Calculated properties

DFT (r2SCAN) run on ScRhSi (Pnma) finished: highest phonon energy = 50 meV